Simulation summary

r2SCAN with a full core hole predicts that an O atom (neighbours Ga at 1.84 Å (which has 4 O), In at 2.12 Å (5 O), In at 2.13 Å (6 O)) in underdense amorphous InGaZnO₄ of density 4.75 g/cm³ (quenched, defect-free, sample ID 3, 1 eV broadening applied, energy calibrant: measured ZnO peak) (remark: not checked against measurements; a learned potential made the glass) has an O K-edge absorption intensity at the top of peak 1 of 2 (as a cross section) of 1.06 Mb and an absolute height of the 2nd of 2 peaks in the oxygen K-edge absorption spectrum of 0.86 Mb.